Calculated properties

aluminum-doped Hf₀.₅Zr₀.₅O₂, monoclinic P21/c polymorph, 6.25% cation-site substitution, 1.56% of O sites vacant as compensation, epitaxially strained to the (001) plane of the polar phase at +3% biaxial strain, in its own lowest-energy orientation, single Hf₁₅Zr₁₅Al₂O₆₃ SQS by DFT-LDA (remark: not checked against measurements) → mean static permittivity (at fixed strain) 18.3, static permittivity normal to the film (at fixed strain, with its long axis in the film's plane and its twofold axis in the film's plane) 20.2, mean optical permittivity 4.99, lowest principal static permittivity (at fixed strain) 15.7, middle principal static permittivity (at fixed strain) 18.7, highest principal static permittivity (at fixed strain) 20.3
monoclinic P21/c Hf₀.₅Zr₀.₅O₂ co-doped with Y (12.5%) and Nb (12.5%) on the cation sublattice, relaxed lattice parameters and positions (zero stress), one Hf₁₂Zr₁₂Y₄Nb₄O₆₄ SQS, no configurational averaging by hybrid DFT (HSE06) → mean static permittivity (at fixed strain) 19.7, lowest principal static permittivity (at fixed strain) 16.2, middle principal static permittivity (at fixed strain) 20.3, highest principal static permittivity (at fixed strain) 22.6
Lu-doped tetragonal (P42/nmc) Hf₀.₅Zr₀.₅O₂ with Lu on 12.5% of cation sites and compensating vacancies on 3.12% of O sites, relaxed lattice parameters and positions (zero stress), one Hf₁₄Zr₁₄Lu₄O₆₂ SQS, no configurational averaging by r2SCAN+rVV10 (remark: this method missed its lab check) → mean static permittivity (at fixed strain) 30.8, lowest principal static permittivity (at fixed strain) 24.9, middle principal static permittivity (at fixed strain) 32.3, highest principal static permittivity (at fixed strain) 35.0
monoclinic (P21/c) HfO2 with La on 12.5% of the cation sites, Ti on 6.25% of the cation sites and compensating vacancies on 3.12% of the O sites, stress-free, one quasi-random Hf26La4Ti2O62 cell by DFT (r2SCAN) → mean static permittivity (at fixed strain) 21.1, lowest principal static permittivity (at fixed strain) 17.2, middle principal static permittivity (at fixed strain) 22.6, highest principal static permittivity (at fixed strain) 23.7
polar orthorhombic (Pca21) Hf0.5Zr0.5O2 with Mg on 3.12% of the cation sites and compensating vacancies on 1.56% of the O sites, (001) film at +1% biaxial strain, one quasi-random Zr16Hf15MgO63 cell by DFT-LDA (remark: not checked against measurements) → mean static permittivity (at fixed strain) 23.6, static permittivity normal to the film (at fixed strain) 24.4, mean optical permittivity 5.25, static permittivity along the long axis a (at fixed strain) 20.6, static permittivity along b (at fixed strain) 25.8, static permittivity along the polar axis c (at fixed strain) 24.4
monoclinic (P21/c) HfO2 with Gd on 12.5% of the cation sites, Ce on 6.25% of the cation sites and compensating vacancies on 3.12% of the O sites, stress-free, one quasi-random Hf26Gd4Ce2O62 cell by DFT-LDA → mean static permittivity (at fixed strain) 18.4, lowest principal static permittivity (at fixed strain) 16.6, middle principal static permittivity (at fixed strain) 18.2, highest principal static permittivity (at fixed strain) 20.5
a (100) superlattice of rutile TiO2 and HfO2, 1 and 1 cation planes in turn, stress-free, space group Cmm2, the ideal rutile cell's axes, single domain at 0 K and fixed strain by r2SCAN+rVV10 with PBEsol's Born charges and ε∞ (remark: this method missed its lab check; the cell is polar, so this may be a frozen ferroelectric's response; undoped rutile TiO2 comes out much too soft) → mean static permittivity 34.2, static permittivity normal to the layers 36.2, static permittivity along a 36.2, static permittivity along b 36.2, static permittivity along c 30.3
monoclinic P21/c ZrO₂ co-doped with La (6.25%) and Ta (6.25%) on the cation sublattice, epitaxially strained to the (001) plane of the polar phase at 0% biaxial strain, in its own lowest-energy orientation, single Zr₂₈La₂Ta₂O₆₄ SQS by DFT-LDA (remark: not checked against measurements) → mean static permittivity (at fixed strain) 20.6, static permittivity normal to the film (at fixed strain, with its long axis along the film's normal and its twofold axis in the film's plane) 16.8, mean optical permittivity 5.36, lowest principal static permittivity (at fixed strain) 16.6, middle principal static permittivity (at fixed strain) 21.9, highest principal static permittivity (at fixed strain) 23.2
polar orthorhombic HfO₂ (space group 29) with cation-site Gd at 6.25% and compensating O vacancies on 1.56% of the O sublattice, (001) film, +1% biaxial strain, one Hf₃₀Gd₂O₆₃ SQS by DFT (r2SCAN) (remark: not checked against measurements) → mean static permittivity (at fixed strain) 23.1, static permittivity normal to the film (at fixed strain) 24.1, mean optical permittivity 4.65, static permittivity along the long axis a (at fixed strain) 20.0, static permittivity along b (at fixed strain) 25.2, static permittivity along the polar axis c (at fixed strain) 24.1
polar orthorhombic (Pca21) HfO2 with Si on 6.25% of the cation sites, with the dopants filling adjacent cation planes in turn, normal to the polar phase's c axis, stress-free, Hf30Si2O64 cell by DFT-LDA → mean static permittivity (at fixed strain) 21.8, static permittivity along the long axis a (at fixed strain) 18.3, static permittivity along b (at fixed strain) 23.5, static permittivity along the polar axis c (at fixed strain) 23.5
monoclinic (P21/c) Hf0.5Zr0.5O2 with La on 6.25% of the cation sites, Sc on 6.25% of the cation sites and compensating vacancies on 3.12% of the O sites, stress-free, one quasi-random Hf14Zr14La2Sc2O62 cell by hybrid DFT (HSE06) → mean static permittivity (at fixed strain) 18.6, lowest principal static permittivity (at fixed strain) 16.0, middle principal static permittivity (at fixed strain) 19.2, highest principal static permittivity (at fixed strain) 20.5
Hf₀.₅Zr₀.₅O₂, tetragonal, S.G. P42/nmc, 6.25% of cation sites occupied by Ti, epitaxially strained to the (111) plane of the polar phase at -3% biaxial strain, in its own lowest-energy orientation, single Hf₁₅Zr₁₅Ti₂O₆₄ SQS by DFT-LDA (remark: the same calculation in r2SCAN+rVV10 missed its lab check; the tetragonal cell is distorted, and is tetragonal only on average; linear only in small fields) → mean static permittivity (at fixed strain) 23.5, static permittivity normal to the film (at fixed strain, with its fourfold axis at about 55° to the film's normal) 21.5, lowest principal static permittivity (at fixed strain) 17.3, middle principal static permittivity (at fixed strain) 24.8, highest principal static permittivity (at fixed strain) 28.4
lead-doped ZrO₂, monoclinic P21/c polymorph, 6.25% cation-site substitution, 3.12% of O sites vacant as compensation, relaxed lattice parameters and positions (zero stress), one Zr₃₀Pb₂O₆₂ SQS, no configurational averaging by DFT (PBEsol) → mean static permittivity (at fixed strain) 22.5, lowest principal static permittivity (at fixed strain) 19.0, middle principal static permittivity (at fixed strain) 22.9, highest principal static permittivity (at fixed strain) 25.5
CaTiO₃ perovskite, single-domain P1̄ film, (110) orientation, biaxial strain of 0%, a ≤ b in pseudocubic notation, fixed cell at 0 K by r2SCAN+rVV10 with PBEsol's Born charges and ε∞ (remark: this method missed its lab check; functionals disagree over twofold along one direction; r2SCAN+rVV10 overestimates undoped CaTiO3's permittivity) → mean static permittivity 445, static permittivity normal to the film 437, static permittivity along a 309, static permittivity along b 580, static permittivity along c 448
Si-doped monoclinic ZrO₂ (P21/c) with 6.25% of cation sites substituted, epitaxially strained to the (001) plane of the polar phase at -2% biaxial strain, in its own lowest-energy orientation, single Zr₃₀Si₂O₆₄ SQS by DFT-LDA (remark: not checked against measurements; the monoclinic phase is strongly distorted) → mean static permittivity (at fixed strain) 19.2, static permittivity normal to the film (at fixed strain, with its long axis along the film's normal and its twofold axis in the film's plane) 17.4, mean optical permittivity 5.20, lowest principal static permittivity (at fixed strain) 17.1, middle principal static permittivity (at fixed strain) 18.4, highest principal static permittivity (at fixed strain) 22.1
Mg-doped tetragonal (P42/nmc) HfO₂ with Mg on 6.25% of cation sites and compensating vacancies on 3.12% of O sites, epitaxially strained to the (001) plane of the polar phase at 0% biaxial strain, in its own lowest-energy orientation, single Hf₃₀Mg₂O₆₂ SQS by DFT (r2SCAN) (remark: the same calculation in r2SCAN+rVV10 missed its lab check; the tetragonal cell is distorted, and is tetragonal only on average) → mean static permittivity (at fixed strain) 34.9, static permittivity normal to the film (at fixed strain, with its fourfold axis in the film's plane) 38.0, lowest principal static permittivity (at fixed strain) 19.1, middle principal static permittivity (at fixed strain) 34.8, highest principal static permittivity (at fixed strain) 50.7